## a-HfSrMgAlO$_x$ (Hf:Sr:Mg:Al = 45:36:13:6)
r²SCAN+rVV10 results
remark: a learned potential made the glass
density: 6.459 g/cm^3
E: 94.0 GPa
average coordination number of the cations: 5.85
average bond length: 2.260 Å
formation energy relative to the pure elements: -3.46 eV/atom

## a-AlTaO$_x$ (Al:Ta = 67:33)
r²SCAN+rVV10 results
remark: a learned potential made the glass
density: 5.274 g/cm^3
E: 138 GPa
average coordination number of the cations: 5.00
average bond length: 1.882 Å
formation energy relative to the pure elements: -3.14 eV/atom

## Fe–B–C metallic glass (71 at.% Fe, 22 at.% B and 7 at.% C)
r2SCAN results
remark: a learned potential made the glass
density: 7.165 g/cm^3
average CN: 11.7
average bond length: 2.415 Å
formation energy relative to the pure elements: 0.0698 eV/atom

## a-TiSiLaNbO$_x$ (Ti:Si:La:Nb = 50:24:13:13)
r²SCAN+rVV10 results
remark: a learned potential made the glass
density: 4.051 g/cm^3
E: 90.9 GPa
average coordination number of the cations: 5.43
average bond length: 1.990 Å
formation energy relative to the pure elements: -3.22 eV/atom

## Fe–Si–B metallic glass (66 at.% Fe, 15 at.% Si and 19 at.% B)
r2SCAN results
remark: a learned potential made the glass
density: 6.803 g/cm^3
average CN: 11.9
average bond length: 2.459 Å
formation energy relative to the pure elements: -0.0590 eV/atom

## a-HfAlZrO$_x$ (Hf:Al:Zr = 62:27:11)
r²SCAN+rVV10 results
remark: a learned potential made the glass
density: 7.840 g/cm^3
E: 152 GPa
average coordination number of the cations: 6.09
average bond length: 2.055 Å
formation energy relative to the pure elements: -3.59 eV/atom

## amorphous W45B33Mo22
r2SCAN results
remark: a learned potential made the glass
density: 13.93 g/cm^3
average CN: 11.6
average bond length: 2.632 Å
formation energy relative to the pure elements: 0.0319 eV/atom

## a-In–Sb–Te–S (18 at.% In, 20 at.% Sb, 52 at.% Te and 10 at.% S)
r²SCAN+rVV10 results
remark: a learned potential made the glass
density: 5.591 g/cm^3
E: 22.7 GPa
average CN: 2.99
average bond length: 2.819 Å
formation energy relative to the pure elements: -0.181 eV/atom

## amorphous In69Ge26Sn5 oxide
r²SCAN+rVV10 results
remark: a learned potential made the glass
density: 6.163 g/cm^3
E: 98.6 GPa
average coordination number of the cations: 5.34
average bond length: 2.074 Å
formation energy relative to the pure elements: -1.77 eV/atom

## amorphous Bi50Pb36Zr14 oxide
r²SCAN+rVV10 results
remark: a learned potential made the glass
density: 7.719 g/cm^3
E: 35.4 GPa
average coordination number of the cations: 4.77
average bond length: 2.265 Å
formation energy relative to the pure elements: -1.64 eV/atom

## a-Hf0.67Sr0.22Ti0.11O1.78
r²SCAN+rVV10 results
remark: a learned potential made the glass
density: 7.724 g/cm^3
E: 121 GPa
average coordination number of the cations: 6.38
average bond length: 2.209 Å
formation energy relative to the pure elements: -3.63 eV/atom

## a-Ge–As–Te (27 at.% Ge, 34 at.% As and 39 at.% Te)
r²SCAN+rVV10 results
remark: a learned potential made the glass
density: 5.202 g/cm^3
E: 24.8 GPa
average CN: 2.88
average bond length: 2.584 Å
formation energy relative to the pure elements: 0.0752 eV/atom

## Fe–P metallic glass (83 at.% Fe and 17 at.% P)
r2SCAN results
remark: a learned potential made the glass
density: 7.198 g/cm^3
average CN: 12.4
average bond length: 2.573 Å
formation energy relative to the pure elements: -0.0738 eV/atom

## a-Ge–Te–Se (10 at.% Ge, 51 at.% Te and 39 at.% Se)
r²SCAN+rVV10 results
remark: a learned potential made the glass
density: 5.081 g/cm^3
E: 16.3 GPa
average CN: 2.32
average bond length: 2.594 Å
formation energy relative to the pure elements: 0.0206 eV/atom

## a-Zr–Nb–Cu–N (52 at.% Zr, 22 at.% Nb, 16 at.% Cu and 10 at.% N)
r2SCAN results
remark: a learned potential made the glass
density: 7.120 g/cm^3
average CN: 11.8
average bond length: 2.984 Å
formation energy relative to the pure elements: -0.254 eV/atom

## a-Ni–B–P (60 at.% Ni, 18 at.% B and 22 at.% P)
r2SCAN results
remark: a learned potential made the glass
density: 6.949 g/cm^3
average CN: 10.1
average bond length: 2.347 Å
formation energy relative to the pure elements: -0.270 eV/atom

## a-Y-Si-Al-O-N (cation ratio Y:Si:Al = 55:38:7, N/(N+O) = 0.4)
r²SCAN+rVV10 results
remark: a learned potential made the glass
density: 4.308 g/cm^3
E: 120 GPa
average coordination number of the cations: 5.21
average bond length: 2.125 Å
formation energy relative to the pure elements: -2.69 eV/atom

## amorphous Si63Zn19Ti18 oxide
r²SCAN+rVV10 results
remark: a learned potential made the glass
density: 2.886 g/cm^3
E: 64.5 GPa
average coordination number of the cations: 4.09
average bond length: 1.734 Å
formation energy relative to the pure elements: -2.81 eV/atom

## a-In-Sn-Ga-O (cation ratio In:Sn:Ga = 69:19:12)
r²SCAN+rVV10 results
remark: a learned potential made the glass
density: 6.669 g/cm^3
E: 110 GPa
average coordination number of the cations: 5.58
average bond length: 2.115 Å
formation energy relative to the pure elements: -1.80 eV/atom

## a-LaZrSrO$_x$ (La:Zr:Sr = 41:39:20)
r²SCAN+rVV10 results
remark: a learned potential made the glass
density: 5.545 g/cm^3
E: 86.7 GPa
average coordination number of the cations: 6.31
average bond length: 2.353 Å
formation energy relative to the pure elements: -3.61 eV/atom

## a-SiLaO$_x$ (Si:La = 61:39)
r²SCAN+rVV10 results
remark: a learned potential made the glass
density: 4.182 g/cm^3
E: 78.4 GPa
average coordination number of the cations: 5.32
average bond length: 2.110 Å
formation energy relative to the pure elements: -3.31 eV/atom

## a-SnInZnGaO$_x$ (Sn:In:Zn:Ga = 57:22:11:10)
r²SCAN+rVV10 results
remark: a learned potential made the glass
density: 6.548 g/cm^3
E: 128 GPa
average coordination number of the cations: 5.66
average bond length: 2.076 Å
formation energy relative to the pure elements: -1.77 eV/atom

## amorphous Si58Ca16Ti15Al11 oxide
r²SCAN+rVV10 results
remark: a learned potential made the glass
density: 2.720 g/cm^3
E: 76.8 GPa
average coordination number of the cations: 4.54
average bond length: 1.858 Å
formation energy relative to the pure elements: -3.11 eV/atom

## a-Ge–Te–Se (39 at.% Ge, 21 at.% Te and 40 at.% Se)
r²SCAN+rVV10 results
remark: a learned potential made the glass
density: 4.763 g/cm^3
E: 20.7 GPa
average CN: 2.77
average bond length: 2.483 Å
formation energy relative to the pure elements: -0.100 eV/atom

## a-Ge–Si–As–Se (10 at.% Ge, 12 at.% Si, 29 at.% As and 49 at.% Se)
r²SCAN+rVV10 results
remark: a learned potential made the glass
density: 4.073 g/cm^3
E: 17.6 GPa
average CN: 2.73
average bond length: 2.390 Å
formation energy relative to the pure elements: -0.163 eV/atom

## a-Y-Hf-O-N (cation ratio Y:Hf = 61:39, N/(N+O) = 0.42)
r²SCAN+rVV10 results
remark: a learned potential made the glass
density: 6.898 g/cm^3
E: 121 GPa
average coordination number of the cations: 5.64
average bond length: 2.241 Å
formation energy relative to the pure elements: -2.89 eV/atom

## amorphous Sn53Hf23In17Zn7 oxide
r²SCAN+rVV10 results
remark: a learned potential made the glass
density: 7.246 g/cm^3
E: 119 GPa
average coordination number of the cations: 5.85
average bond length: 2.090 Å
formation energy relative to the pure elements: -2.21 eV/atom

## a-B-Si-Al-O-N (cation ratio B:Si:Al = 51:27:22, N/(N+O) = 0.34)
r²SCAN+rVV10 results
remark: a learned potential made the glass
density: 2.488 g/cm^3
E: 109 GPa
average coordination number of the cations: 3.58
average bond length: 1.601 Å
formation energy relative to the pure elements: -2.14 eV/atom

## a-Ge–As–Te (30 at.% Ge, 27 at.% As and 43 at.% Te)
r²SCAN+rVV10 results
remark: a learned potential made the glass
density: 5.275 g/cm^3
E: 25.8 GPa
average CN: 2.89
average bond length: 2.599 Å
formation energy relative to the pure elements: 0.0726 eV/atom

## a-AlHfO$_x$ (Al:Hf = 60:40)
r²SCAN+rVV10 results
remark: a learned potential made the glass
density: 6.220 g/cm^3
E: 161 GPa
average coordination number of the cations: 5.38
average bond length: 1.955 Å
formation energy relative to the pure elements: -3.44 eV/atom

## amorphous Hf57Al26Ba17 oxynitride with 49% N
r²SCAN+rVV10 results
remark: a learned potential made the glass
density: 7.420 g/cm^3
E: 116 GPa
average coordination number of the cations: 5.40
average bond length: 2.233 Å
formation energy relative to the pure elements: -2.51 eV/atom

## a-AlMgO$_x$ (Al:Mg = 67:33)
r²SCAN+rVV10 results
remark: a learned potential made the glass
density: 3.027 g/cm^3
E: 140 GPa
average coordination number of the cations: 4.57
average bond length: 1.878 Å
formation energy relative to the pure elements: -3.14 eV/atom